First-principles data

## tetragonal Ta₃AuZn₂ intermetallic in P4/mmm, tetragonal, on the lattice of Ta3CuZn2
r2SCAN results
density of states within about 0.2 eV of the Fermi energy: 0.427 states/eV per atom

## rhombohedral cesium lead bromide CsPbBr₃ in R3̄c, rhombohedral, -3% biaxial strain in the (0001) plane
TASK results
computed electronic band gap: 3.19 eV

## GaAl2N3 in P-3m1, at 8 GPa
PBEsol results
remark: without LO-TO splitting
highest optical phonon frequency at Γ: 790 cm-1

## orthorhombic CrIr intermetallic in Pmma, orthorhombic
HSE06 results
softest optical mode frequency at q = 0 (negative if unstable): -294.2 cm-1

## tetragonal TiNb₂Sn intermetallic in P4₂/mmc, tetragonal
r2SCAN results
formation enthalpy: -0.25 eV per atom

## monoclinic Be₂MgSeS₂ in Cc, monoclinic
r2SCAN results
highest zone-center phonon frequency of the computed cell: 551.8 cm-1
formation energy referenced to the Cc phases of MgBe₂Se₃ and MgBe₂S₃: 3.554 meV per atom

## CuMnAs in P4/nmm, -2% biaxial strain in the (001) plane
HSE12 results
remark: not the ground state; doubtful: it relaxed to a cell whose proportions differ from the given one's by over 8%
mean atomic volume: 16.0 Å3/atom

## hexagonal V₃Zn₄ intermetallic in P6/mmm, hexagonal
PET-MAD-S 1.6 (machine-learned potential) results
softest optical mode frequency at q = 0 (negative if unstable): 93.43 cm-1

## GaSc2AlN4 in Cm
HSE06 results
mean atomic volume: 10.1 Å3/atom

## rhombohedral ordered In₀.₂Al₀.₈P₀.₈Sb₀.₂ in R3m, rhombohedral, +1.5% uniaxial strain along [11-20]
PBEsol results
remark: without LO-TO splitting
highest optical phonon frequency at Γ: 452 cm-1

## tetragonal cesium zinc fluoride Cs₂ZnF₅ in P4/mmm, tetragonal, +2% biaxial strain in the (001) plane, other dimensions held
PBEsol results
remark: without LO-TO splitting
highest optical phonon frequency at Γ: 448 cm-1

## orthorhombic strontium copper oxide Sr₂CuO₃ in Immm, orthorhombic, -2% biaxial strain in the (010) plane
HSE06 results
softest optical mode frequency at q = 0 (negative if unstable): 121.6 cm-1